DFT results

| Compound | Symmetry | Method | Formation energy [eV atom⁻¹] |
|---|---|---|---|
| Ag2LaCu | F-43m | LAK | -0.08 |
| CuInSO | C2/m | RPA@r2SCAN | -0.95 |
| Zr3AuN | Pm-3m | r2SCAN meta-GGA | -1.08 |
| ZrVBr6 | P-31m | HSE06+D3(BJ) | -1.70 |